Computed values

Compound, Symmetry, Case, Theory, Result, measured
GeSe, -, "sheet, +1.2% uniaxial strain along a shortest lattice vector", PBEsol, min. optical phonon freq. at Γ (imag. as negative) 53.42 cm-1, -
alpha-Si₃N₄, -, -, r²SCAN+D3(BJ)-ATM, "min. optical phonon freq. at Γ (imag. as negative) 202.6 cm-1; orientationally averaged electronic relative permittivity ε_r,∞ 4.010", Si3N4 (phase not stated): electronic permittivity 4
LaB₆, No. 221, in the EuB₆ lattice, PET-OMat-S (machine-learned potential), min. optical phonon freq. at Γ (imag. as negative) 173.0 cm-1, -
ZrNbO₄, No. 12, -, MACE-MPA-0 (machine-learned potential), min. optical phonon freq. at Γ (imag. as negative) -89.93 cm-1, -
WC-type NbN, P-6m2, "+1% uniaxial strain along [0001], other dimensions held", MACE-MPA-0 (machine-learned potential), min. optical phonon freq. at Γ (imag. as negative) 512.2 cm-1, -
ordered SrZr₀.₅Ti₀.₅O₃, No. 38, -, PBEsol, min. optical phonon freq. at Γ (imag. as negative) 70.83 cm-1, -
WHf₃O₈, No. 65, -, MACE-MPA-0 (machine-learned potential), min. optical phonon freq. at Γ (imag. as negative) 87.29 cm-1, -
In₃PAs₂, No. 44, -, RPBE, min. optical phonon freq. at Γ (imag. as negative) 55.12 cm-1, -
InAuSb₂, No. 115, -, r2SCAN, min. optical phonon freq. at Γ (imag. as negative) 37.50 cm-1, -
GeSSe, P21/m, -, LDA, min. optical phonon freq. at Γ (imag. as negative) 85.36 cm-1, -
SiC, No. 187, "(0001)-plane biaxial strain: +3.6%, cell clamped out of plane", r²SCAN+rVV10, min. optical phonon freq. at Γ (imag. as negative) 61.41 cm-1, -
NiFe₂, No. 225, -, PBE, min. optical phonon freq. at Γ (imag. as negative) 191.7 cm-1, -
Fe₅Cu₃, No. 139, -, MACE-MPA-0 (machine-learned potential), min. optical phonon freq. at Γ (imag. as negative) 115.4 cm-1, -
D022 TaAl₃, -, -, EAM (force field), min. optical phonon freq. at Γ (imag. as negative) 111.5 cm-1, -
CoNi₄Si₁₀, No. 12, -, MACE-MPA-0 (machine-learned potential), min. optical phonon freq. at Γ (imag. as negative) 96.75 cm-1, -
Zn4ZrP2As2, P4/mmm, -, PBEsol, min. optical phonon freq. at Γ (imag. as negative) 39.77 cm-1, -
Sb₂SeTe₂, -, "two-dimensional (2D) nanosheet, uniaxially strained by -0.5% along a shortest lattice vector", MACE-MPA-0 (machine-learned potential), min. optical phonon freq. at Γ (imag. as negative) 49.56 cm-1, -
ordered Hf₀.₅Zr₀.₅S₂, No. 115, -, LDA, min. optical phonon freq. at Γ (imag. as negative) -58.52 cm-1, -
CuI2, -, sheet, PBEsol, min. optical phonon freq. at Γ (imag. as negative) 55.78 cm-1, -
HfO₂, No. 141, in the TiO₂ lattice, PBE, "min. optical phonon freq. at Γ (imag. as negative) -150.3 cm-1; orientationally averaged electronic relative permittivity ε_r,∞ 4.176", unstrained HfO2 (phase not stated): electronic permittivity 4 (refractive index squared)
GeSnO₃, No. 221, -, PBEsol, min. optical phonon freq. at Γ (imag. as negative) -240.1 cm-1, -
InGa₂Al₃P₆, No. 8, -, SevenNet-l3i5 (machine-learned potential), min. optical phonon freq. at Γ (imag. as negative) 69.58 cm-1, -
WO₃, No. 113, -, PBE, min. optical phonon freq. at Γ (imag. as negative) 35.26 cm-1, -
rhombohedral LaAlO₃, No. 167, -, LDA, min. optical phonon freq. at Γ (imag. as negative) 28.43 cm-1, -